compound & symmetry & functional & result \\
\hline
Ba-Ag-Bi compound BaAg$_2$Bi$_2$ & I4/mmm & r2SCAN+rVV10 & ρλ figure of merit along the worst transport axis 29.2 ×10⁻¹⁶ Ω m² \\
MgPdPtZn & I-4m2 & r2SCAN & Re ε$_r$ at 633 nm wavelength -8.8; imaginary dielectric function ε$_2$(633 nm) 14 \\
BTe & R$\bar{3}$m & r2SCAN+rVV10 & ratio of bulk modulus to shear modulus 1.22; speed of longitudinal sound waves 3.94 km/s; v$_t$ 2.46 km/s; Debye sound velocity v$_D$ 2.71 km/s; Debye characteristic temperature 294 K; minimum lattice thermal conductivity κ$_{min}$ 0.65 W/(m K) \\
Sc$_2$Ti$_2$Ge$_2$N & I4/mmm & r2SCAN & Sc 3d PDOS at E$_F$ (states/eV/Sc atom) 1.24; Ti 3d PDOS at E$_F$ (states/eV/Ti atom) 1.01; Ge 4s PDOS at E$_F$ (states/eV/Ge atom) 0.005; Ge 4p PDOS at E$_F$ (states/eV/Ge atom) 0.18; N 2p PDOS at E$_F$ (states/eV/N atom) 0.074 \\
Ba2AmOsO6 & Fm-3m & r2SCAN & D(E$_F$) with spin-orbit interaction 0.12 per eV per atom \\
Pd$_8$BiP$_2$ (palladium bismuth phosphide) & C2/m & r2SCAN & density of states at the Fermi level 0.38 per eV per atom \\
MgRu2Zn & P4mm & r2SCAN & mean Bader atomic volume of magnesium 5.5 Å³; mean Bader atomic volume of ruthenium 18.1 Å³; mean Bader atomic volume of zinc 16.2 Å³ \\
Ba-Sr-Zn compound Ba$_4$Sr$_3$Zn & P4/mmm & r2SCAN & V/N 54 Å3/atom \\
La-Ga-Al compound La$_3$Ga$_4$Al$_2$ & C2/m & r2SCAN & mean Bader atomic volume of lanthanum 24.6 Å³; mean Bader atomic volume of gallium 28.0 Å³; mean Bader atomic volume of aluminum 17.1 Å³ \\
Tl$_2$PbCuF$_6$ (thallium lead copper fluoride) & P$\bar{1}$ & r2SCAN & effective mass of electrons at an angle of 2° to the crystallographic b axis 4.0 mₑ \\
Mn-Ga compound MnGa$_2$ & P4/mmm & r2SCAN & density of states at the Fermi level 0.50 per eV per atom \\
Ag-Au-Zn compound Ag$_3$Au$_3$Zn$_{10}$ & P$\bar{6}$2m & r2SCAN & mean Bader charge on silver atoms -0.32 e; mean Bader charge on gold atoms -0.92 e; mean Bader charge on zinc atoms 0.37 e \\
FeWO$_3$F$_2$ & Cmcm & r2SCAN+U & F 2p orbital occupancy per atom 5.7; barycentre of the filled part of the F 2p band referenced to the valence band edge E$_v$ -4.90 eV \\
Mg-Au-Bi compound Mg$_3$AuBi & P2$_1$/m & r2SCAN & σ$_{abs}$/V for a small spherical nanoparticle in water at λ = 400–700 nm 12 μm²/μm³; σ$_{abs}$/V for a small spherical nanoparticle in water at λ = 700–1350 nm 5.0 μm²/μm³ \\
YMgCrS$_4$ (yttrium magnesium chromium sulfide) & Imma & HSE06 & calculated band-gap energy 2.4 eV \\
Mg5Zn2Sn & I4/mcm & r2SCAN & ρλ figure of merit along the worst transport axis 15.8 ×10⁻¹⁶ Ω m² \\
CdFe$_2$I$_2$Br$_6$ & P$\bar{3}$ & r2SCAN+U+rVV10 & mean Bader atomic volume of cadmium 17.2 Å³; mean Bader atomic volume of iron 13.2 Å³; mean Bader atomic volume of iodine 48.8 Å³; mean Bader atomic volume of bromine 36.7 Å³ \\
CrAlGe (chromium aluminum germanide) & Fdd2 & r2SCAN & mean Bader charge on chromium atoms 0.23 e; mean Bader charge on aluminum atoms 1.10 e; mean Bader charge on germanium atoms -1.32 e \\
V-Ni-Pd compound VNi$_3$Pd$_2$ & Cmmm & r2SCAN & modulus of the palladium nuclear quadrupole coupling e²Qq/h 63.9 MHz; max. NQR freq. (Pd) 19.0 MHz \\
ordered PdTe$_{0.5}$Se$_{1.5}$ & C2/m & r2SCAN+rVV10 & plasma frequency ω$_p$ 4.14 eV; Fermi velocity v$_F$ (rms) 5.83 ×10⁵ m/s; product of resistivity and mean free path 17.6 ×10⁻¹⁶ Ω m²; lowest Drude plasma frequency 3.80 eV; largest intraband plasma frequency 4.38 eV; resistivity–mean free path product along the best axis 16.0 ×10⁻¹⁶ Ω m² \\
Co$_2$TeO$_3$ & C2/c & r2SCAN+U & second-order elastic constant C$_{11}$ 232 GPa; second-order elastic constant C$_{12}$ 70.7 GPa; second-order elastic constant C$_{13}$ 66.5 GPa; second-order elastic constant C$_{22}$ 76.5 GPa; second-order elastic constant C$_{23}$ 23.2 GPa; second-order elastic constant C$_{33}$ 53.2 GPa \\
SrMgZnIn2 & I-4m2 & r2SCAN & shortest Mg–In bond length 2.83 Å; shortest Zn–In bond length 2.83 Å; shortest Sr–In bond length 3.55 Å \\
Cu$_7$P$_{12}$S$_9$Br$_7$ & P6$_3$mc & r2SCAN + spin-orbit coupling & valence-band spin splitting Δ$_v$ 0.00 meV; SOC-induced conduction-band spin splitting 0.00 meV \\
C8H4Cl2S8 & C2/m & r2SCAN+rVV10 & mean Bader charge on carbon atoms -0.33 e; mean Bader charge on hydrogen atoms 0.13 e; mean Bader charge on sulfur atoms 0.43 e; mean Bader charge on chlorine atoms -0.66 e \\
ScVO4 & Cmcm & r2SCAN shifted to the HSE06 gap & index of refraction for a-polarized light (589 nm) 2.06; RI at 589 nm (along b) 2.12; n (E ∥ c, λ = 589 nm) 2.14 \\
TbPtP & P-6m2 & r2SCAN & unscreened Drude plasma frequency ħω_p 4.17 eV; lowest plasmon energy 16.28 eV; percentage of solar radiation absorbed by an opaque slab 54 %; luminous transmittance of a 10 nm thick film 37 %; energy width ΔE of the hyperbolic window 0.00 eV; interband ε$_2$ averaged over 800–2500 nm 13 \\
GdTlPo$_2$ & R$\bar{3}$m & HSE06 & calculated band-gap energy 0.8 eV \\
Cs$_2$RbFe(CN)$_6$ & P2$_1$/c & r2SCAN & magnetic moment at the Fe site 0.87 Bohr magnetons \\
Fr$_5$Pt$_3$N$_3$ (francium platinum nitride) & P$\bar{6}$2m & r2SCAN+rVV10 & plasma frequency ω$_p$ 3.61 eV; Fermi velocity v$_F$ (rms) 7.31 ×10⁵ m/s; product of resistivity and mean free path 28.5 ×10⁻¹⁶ Ω m²; lowest Drude plasma frequency 0.25 eV; largest intraband plasma frequency 6.24 eV; resistivity–mean free path product along the best axis 9.58 ×10⁻¹⁶ Ω m² \\
Y4ZnGa3 & P4/mmm & r2SCAN & ε$_2$ at 3 eV excluding the intraband (Drude) term 15; ε$_2$ at 5 eV excluding the intraband (Drude) term 5.7 \\
Ba$_4$InGe$_3$ (barium indium germanide) & Pmm2 & r2SCAN & Ba 5d PDOS at E$_F$ (states/eV/Ba atom) 0.35; In 5s PDOS at E$_F$ (states/eV/In atom) 0.014; In 5p PDOS at E$_F$ (states/eV/In atom) 0.79; Ge 4s PDOS at E$_F$ (states/eV/Ge atom) 0.014; Ge 4p PDOS at E$_F$ (states/eV/Ge atom) 0.13 \\
Li$_2$PtBr$_6$ (lithium platinum bromide) & P$\bar{3}$1m & r2SCAN+rVV10 & hole effective mass m$_h$* in the (001) plane 2.6 mₑ; hole effective mass along the c axis 1.4 mₑ \\